{"compound": "tetragonal TiNiPd2", "space_group": "P4/mmm, tetragonal", "method": "r²SCAN", "mean net atomic charge of Ti from Bader analysis [e]": 1.55, "mean net atomic charge of Ni from Bader analysis [e]": -0.21, "mean net atomic charge of Pd from Bader analysis [e]": -0.67}
{"compound": "monoclinic TiTa2S4", "space_group": "C2/m, monoclinic", "method": "r²SCAN", "mean net atomic charge of Ti from Bader analysis [e]": 1.57, "mean net atomic charge of Ta from Bader analysis [e]": 1.53, "mean net atomic charge of S from Bader analysis [e]": -1.16}
{"compound": "tetragonal La2FeAuN", "space_group": "P4/mmm, tetragonal", "method": "r²SCAN", "mean net atomic charge of La from Bader analysis [e]": 1.51, "mean net atomic charge of Fe from Bader analysis [e]": 0.20, "mean net atomic charge of Au from Bader analysis [e]": -1.55, "mean net atomic charge of N from Bader analysis [e]": -1.67}
{"compound": "cubic YAg2Al", "space_group": "Fm-3m, cubic", "method": "r²SCAN", "mean net atomic charge of Y from Bader analysis [e]": 1.65, "mean net atomic charge of Ag from Bader analysis [e]": -1.00, "mean net atomic charge of Al from Bader analysis [e]": 0.35}
{"compound": "Sr6Co5O15", "space_group": "C2", "method": "r2SCAN+U", "mean net atomic charge of Sr from Bader analysis [e]": 1.63, "mean net atomic charge of Co from Bader analysis [e]": 1.54, "mean net atomic charge of O from Bader analysis [e]": -1.16}
{"compound": "rhombohedral RhZr3S6", "space_group": "R-3, rhombohedral", "method": "r²SCAN", "mean net atomic charge of Rh from Bader analysis [e]": 0.44, "mean net atomic charge of Zr from Bader analysis [e]": 2.03, "mean net atomic charge of S from Bader analysis [e]": -1.09}
{"compound": "monoclinic RbSnP2S7", "space_group": "C2, monoclinic", "method": "r2SCAN+rVV10", "mean net atomic charge of Rb from Bader analysis [e]": 0.87, "mean net atomic charge of Sn from Bader analysis [e]": 1.39, "mean net atomic charge of P from Bader analysis [e]": 1.62, "mean net atomic charge of S from Bader analysis [e]": -0.78}
{"compound": "tetragonal Ti2CoNiPt2Al2", "space_group": "P-4m2, tetragonal", "method": "r²SCAN", "mean net atomic charge of Ti from Bader analysis [e]": 1.52, "mean net atomic charge of Co from Bader analysis [e]": -0.58, "mean net atomic charge of Ni from Bader analysis [e]": -0.77, "mean net atomic charge of Pt from Bader analysis [e]": -2.68, "mean net atomic charge of Al from Bader analysis [e]": 1.84}
{"compound": "tetragonal BaAg2Sn2", "space_group": "P4/nmm, tetragonal", "method": "r²SCAN", "mean net atomic charge of Ba from Bader analysis [e]": 1.29, "mean net atomic charge of Ag from Bader analysis [e]": -0.50, "mean net atomic charge of Sn from Bader analysis [e]": -0.15}
{"compound": "monoclinic Mn2ZnN", "space_group": "C2/m, monoclinic", "method": "r²SCAN", "mean net atomic charge of Mn from Bader analysis [e]": 0.93, "mean net atomic charge of Zn from Bader analysis [e]": -0.29, "mean net atomic charge of N from Bader analysis [e]": -1.58}
{"compound": "monoclinic C18H6Ag2N14", "space_group": "P2_1/c, monoclinic", "method": "r2SCAN+rVV10", "mean net atomic charge of Ag from Bader analysis [e]": 0.76, "mean net atomic charge of C from Bader analysis [e]": 0.73, "mean net atomic charge of N from Bader analysis [e]": -1.10, "mean net atomic charge of H from Bader analysis [e]": 0.12}
{"compound": "rhombohedral Mn2Ru4GaGe", "space_group": "R-3m, rhombohedral", "method": "r²SCAN", "mean net atomic charge of Mn from Bader analysis [e]": 0.77, "mean net atomic charge of Ru from Bader analysis [e]": -0.55, "mean net atomic charge of Ga from Bader analysis [e]": 0.43, "mean net atomic charge of Ge from Bader analysis [e]": 0.23}
{"compound": "orthorhombic PdAl2", "space_group": "Pnma, orthorhombic", "method": "r²SCAN", "mean net atomic charge of Pd from Bader analysis [e]": -2.96, "mean net atomic charge of Al from Bader analysis [e]": 1.48}
{"compound": "monoclinic Ba8PdIn2", "space_group": "C2/m, monoclinic", "method": "r²SCAN", "mean net atomic charge of Ba from Bader analysis [e]": 0.82, "mean net atomic charge of Pd from Bader analysis [e]": -2.11, "mean net atomic charge of In from Bader analysis [e]": -2.20}
{"compound": "Ag2NiO3", "space_group": "P-3m1", "method": "r2SCAN+U", "mean net atomic charge of Ag from Bader analysis [e]": 0.84, "mean net atomic charge of Ni from Bader analysis [e]": 1.35, "mean net atomic charge of O from Bader analysis [e]": -1.01}
{"compound": "YPdZn", "space_group": "Pnma", "method": "r²SCAN", "mean net atomic charge of Y from Bader analysis [e]": 1.68, "mean net atomic charge of Pd from Bader analysis [e]": -1.47, "mean net atomic charge of Zn from Bader analysis [e]": -0.22}
{"compound": "gallogermanate iodide sodalite (Na4Ga3Ge3O12I)", "method": "r²SCAN", "mean net atomic charge of Na from Bader analysis [e]": 0.88, "mean net atomic charge of Ga from Bader analysis [e]": 1.99, "mean net atomic charge of Ge from Bader analysis [e]": 2.50, "mean net atomic charge of O from Bader analysis [e]": -1.35, "mean net atomic charge of I from Bader analysis [e]": -0.83}
{"compound": "rhombohedral ScZr2Co9", "space_group": "R-3m, rhombohedral", "method": "r²SCAN", "mean net atomic charge of Sc from Bader analysis [e]": 1.60, "mean net atomic charge of Zr from Bader analysis [e]": 1.45, "mean net atomic charge of Co from Bader analysis [e]": -0.50}
{"compound": "monoclinic Na2TiSb2S6", "space_group": "C2/m, monoclinic", "method": "r²SCAN", "mean net atomic charge of Na from Bader analysis [e]": 0.87, "mean net atomic charge of Ti from Bader analysis [e]": 1.86, "mean net atomic charge of Sb from Bader analysis [e]": 1.35, "mean net atomic charge of S from Bader analysis [e]": -1.05}
{"compound": "tetragonal Pd2CuAl3", "space_group": "P4/mmm, tetragonal", "method": "r²SCAN", "mean net atomic charge of Pd from Bader analysis [e]": -1.91, "mean net atomic charge of Cu from Bader analysis [e]": -1.28, "mean net atomic charge of Al from Bader analysis [e]": 1.70}
{"compound": "PuO2", "space_group": "Fm-3m", "method": "r2SCAN+U", "mean net atomic charge of Pu from Bader analysis [e]": 2.51, "mean net atomic charge of O from Bader analysis [e]": -1.26}
{"compound": "orthorhombic Ni4ZnB", "space_group": "Immm, orthorhombic", "method": "r²SCAN", "mean net atomic charge of Ni from Bader analysis [e]": -0.03, "mean net atomic charge of Zn from Bader analysis [e]": 0.27, "mean net atomic charge of B from Bader analysis [e]": -0.14}
{"compound": "rhombohedral Y3MgCu8", "space_group": "R3m, rhombohedral", "method": "r²SCAN", "mean net atomic charge of Y from Bader analysis [e]": 1.51, "mean net atomic charge of Mg from Bader analysis [e]": 1.49, "mean net atomic charge of Cu from Bader analysis [e]": -0.75}
{"compound": "rhombohedral YRhPd2Ga4", "space_group": "R-3m, rhombohedral", "method": "r²SCAN", "mean net atomic charge of Y from Bader analysis [e]": 1.69, "mean net atomic charge of Rh from Bader analysis [e]": -0.73, "mean net atomic charge of Pd from Bader analysis [e]": -0.81, "mean net atomic charge of Ga from Bader analysis [e]": 0.17}
{"compound": "cubic Y2Rh6C", "space_group": "Fm-3m, cubic", "method": "r²SCAN", "mean net atomic charge of Y from Bader analysis [e]": 1.69, "mean net atomic charge of Rh from Bader analysis [e]": -0.45, "mean net atomic charge of C from Bader analysis [e]": -0.69}
{"compound": "orthorhombic SrCr10O15", "space_group": "Cmce, orthorhombic", "method": "r2SCAN+U", "mean net atomic charge of Sr from Bader analysis [e]": 1.70, "mean net atomic charge of Cr from Bader analysis [e]": 1.77, "mean net atomic charge of O from Bader analysis [e]": -1.29}
{"compound": "monoclinic Gd5Ir2", "space_group": "C2/c, monoclinic", "method": "r²SCAN", "mean net atomic charge of Gd from Bader analysis [e]": 1.06, "mean net atomic charge of Ir from Bader analysis [e]": -2.66}
{"compound": "monoclinic RhPdZn4", "space_group": "C2/m, monoclinic", "method": "r²SCAN", "mean net atomic charge of Rh from Bader analysis [e]": -0.67, "mean net atomic charge of Pd from Bader analysis [e]": -0.61, "mean net atomic charge of Zn from Bader analysis [e]": 0.32}
{"compound": "orthorhombic MgMn3Rh4", "space_group": "Pmmm, orthorhombic", "method": "r²SCAN", "mean net atomic charge of Mg from Bader analysis [e]": 1.59, "mean net atomic charge of Mn from Bader analysis [e]": 0.80, "mean net atomic charge of Rh from Bader analysis [e]": -1.00}
{"compound": "tetragonal Tm2CdGe2", "space_group": "P4/mbm, tetragonal", "method": "r²SCAN", "mean net atomic charge of Tm from Bader analysis [e]": 1.51, "mean net atomic charge of Cd from Bader analysis [e]": -0.38, "mean net atomic charge of Ge from Bader analysis [e]": -1.32}
{"compound": "BaPbTeO6", "space_group": "P312", "method": "r²SCAN", "mean net atomic charge of Ba from Bader analysis [e]": 1.72, "mean net atomic charge of Pb from Bader analysis [e]": 2.16, "mean net atomic charge of Te from Bader analysis [e]": 3.38, "mean net atomic charge of O from Bader analysis [e]": -1.21}
{"compound": "monoclinic Sc6As3P2Se", "space_group": "C2/m, monoclinic", "method": "r²SCAN", "mean net atomic charge of Sc from Bader analysis [e]": 1.69, "mean net atomic charge of As from Bader analysis [e]": -1.70, "mean net atomic charge of P from Bader analysis [e]": -1.81, "mean net atomic charge of Se from Bader analysis [e]": -1.40}